Calculated properties

monoclinic Pb₃SeSTe [No. 15] was studied in rMS-RPBEl (remark: doubtful: it includes the strain energy of another functional's geometry), where its ΔE_mix vs. Immm Pb₃S₂Te and Immm Pb₃Se₂Te equals 2.141 meV per atom.